Simulation summary

When K<sub>2</sub>SO<sub>4</sub> (space group Pnma) is calculated with DFT (r2SCAN), the formation enthalpy is -2.05 eV/atom. Experimentally, it has a formation enthalpy of -342.66 kcal/mol (II, 298 K). When Ca<sub>3</sub>Si<sub>8</sub>P<sub>14</sub> (space group P2<sub>1</sub>/c) is calculated with DFT (r2SCAN), the volume per atom is 20.6 Å^3/atom. When Ca<sub>2</sub>PbSnTe<sub>4</sub> (space group I-4m2) is calculated with hybrid DFT (HSE06), the volume per atom is 33.1 Å^3/atom. When the (110) surface plane of PbSnS<sub>2</sub> (space group Pmc2<sub>1</sub>) is calculated with r2SCAN+rVV10, the surface energy is 0.40 J m⁻². We ran r2SCAN+U on Ca<sub>2</sub>CrO<sub>4</sub> (space group Pna2<sub>1</sub>) and found that its bulk modulus is 97 GPa. We ran DFT (r2SCAN) on Ag<sub>3</sub>F<sub>5</sub> (space group C2/m) and found that its crystallographic density D<sub>x</sub> is 5.84 g/cm3, its decomposition energy (negative if stable) is 17 meV/atom, its cohesive energy (E<sub>coh</sub>) is 2.88 eV/atom and its total density of states (TDOS) at E<sub>F</sub> is 0.28 per eV per atom. We ran the RPA on the bulk modulus (on r2SCAN's orbitals) on Sc<sub>4</sub>AsTe<sub>3</sub> (space group I4/mmm) and found that its B<sub>0</sub> (RPA) is 68.8 GPa. When Fe<sub>3</sub>In<sub>3</sub>Sn<sub>4</sub> (space group Im-3m) is calculated with r2SCAN+DMFT at 600 K with a fixed double counting, the magnetic-ion character at the poorer band edge in DMFT, set to 0 if gapless or if a wide band determines the gap is 0.00 %.